Calculated properties

crystal	symmetry	case	theory	remark	result
gas-phase abstraction TiCpCl3 + SiCl3 → TiCpCl2 + SiCl4	-	-	PW6B95-D3(BJ)//ωB97X-D3(BJ)	the same calculation in ωB97M-V missed its lab check on transition metals' reaction enthalpies	reaction enthalpy at 298 K -109.3 kJ/mol
reactant complex of the gas-phase reaction Mo((CH3)3CN)2(N(CH3)2)2 + SiH3OH → Mo((CH3)3CN)2(N(CH3)2)(OSiH3) + HN(CH3)2	-	singlet; second reactant: a molecular model of a lone silanol, in its smallest model; surface modeled: silica	ωB97X-D3(BJ)	-	entropy at 298 K and 1 bar relative to the separated reactants -175.9 J/(mol K); total Hirshfeld charge on the first reactant's atoms 0.12 e
Ir	Fm-3m	kink in the step along [011] on the (100) surface, unreconstructed, from the vicinal (29 -5 3) surface with kinks 10.8 Å apart and terraces 9.8 Å wide, mean over the Ir atoms with 8 neighbours within 3.25 Å	PBEsol	-	outward displacement from the bulk site (normal to the vicinal surface) -0.10 Å; mean change in its bond lengths from the bulk -1.5 %; centre of its occupied d states (relative to the Fermi level) -2.98 eV
Zn2SnO4 (P4122) with In on 12.5% of the Zn sites (3.1×10²¹ cm⁻³)	-	periodic array of neutral dopants, site beside 4 O, at the undoped r2SCAN lattice, site symmetry 2, no spin-orbit coupling	HSE06 on r2SCAN geometries	not checked against measurements; another form is close in energy, and other methods may prefer it	band velocity relative to the undoped band's (corrected for the array's band folding, at the Fermi surface) 1.06; spectral weight kept by the unfolded band (at the Fermi surface) 91 %; share of the band on In (at the Fermi surface) 15 %; share of the band on the replaced atom before doping (at the Fermi surface) 3.3 %
Ni(iPr-amd)2 adsorbed on Al/Ni-terminated NiAl(110) precovered with 12.2 Al per nm²	-	1.64 nm² cell, iPr-amd: N,N'-diisopropylacetamidinate	optB88-vdW//rev-vdW-DF2	the same calculation in rev-vdW-DF2 missed its lab check on clean surfaces; the surface itself rearranges; it binds differently on the clean surface	change in adsorption energy from the clean surface (positive if weaker) -1.50 eV
bare Mo(110)	-	O atom (bonded to C; one of 2 alike) of intact adsorbed dicobalt hexacarbonyl tert-butylacetylene, coverage 0.65 per nm²	r2SCAN ΔSCF on r2SCAN+rVV10 geometries	not checked against measurements; partly dissociated, with a bond stretched by over 18%	initial-state part of the O 1s shift (relative to O bonded to C in gaseous CCTBA, after adding the adsorbate-free surface's work function) -0.21 eV
substitutional Re on the Ti site in amorphous TiB2	-	mean over sites	PBEsol on r2SCAN geometries	not checked against measurements; a learned potential made the glass	substitution energy (against bulk Re and bulk Ti) 1.25 eV
single layer of WSe2	-	one impact of a neutral 15 eV Ar atom, incident along the normal, aimed at a point 0.1 Å from the highest W atom, on a line that passes 1.84 Å from Se at the top and 1.87 Å from Se at the top, slab at 0 K, depths below the host's highest atom, negative above it	r2SCAN molecular dynamics	one trajectory, not a mean	distance from the projectile to its nearest atom (at 1.3 fs) 3.90 Å; distance from the projectile to its nearest atom (at 8.9 fs) 3.34 Å; distance from the projectile to its nearest atom (at 16.7 fs) 2.83 Å; distance from the projectile to its nearest atom (at 24.9 fs) 2.39 Å; distance from the projectile to its nearest atom (at 35.9 fs) 2.15 Å; distance from the projectile to its nearest atom (at 38.7 fs) 2.15 Å
zircon-type hafnium(IV) silicate	-	Sb-for-Hf substitution, charge -2, spin 1/2, about D2d symmetry, nucleus: Hf with 8 O at 2.03 to 2.39 Å, 3.64 Å from the atom with the most spin, mean of 4 alike	HSE06	this charge is never the stable one	net spin on the atom (in its Voronoi cell) 0.014 electrons; net d spin on the atom (in its PAW sphere) 0.015 electrons
8-formula-unit BaTiO3 perovskite supercell with 1 Na substituted for Ba and 1 F for O	-	lowest arrangement found, stress-free, space group Cm, pseudocubic axes a ≤ b ≤ c	LDA	not checked against measurements; functionals give different space groups	lattice constant a 3.915 Å; lattice constant b 3.915 Å; lattice constant c 3.983 Å; volume per formula unit 61.04 Å³; mean bond angle at the anions that join octahedra 173.7 degrees; largest deviation of a cell angle from 90° 0.1 degrees
the transition state of the gas-phase ligand exchange SiHCl3 + SnCl4 → SiCl4 + SnHCl3	-	singlet path	ωB97X-D3(BJ)	-	Si-H distance (breaking bond) 1.58 Å; Si-H Mayer bond order (breaking bond) 0.58; Sn-Cl distance (breaking bond) 2.43 Å; Sn-Cl Mayer bond order (breaking bond) 0.65; Si-Cl distance (forming bond) 2.35 Å; Si-Cl Mayer bond order (forming bond) 0.64
dissociation of adsorbed Al(N(CH3)2)Cl into adsorbed Al(N(CH3)2) and an adsorbed Cl atom on Al-terminated D023-ZrAl3(110)	-	-	rev-vdW-DF2	this method missed its lab check	activation barrier from the adsorbed reactant 0.59 eV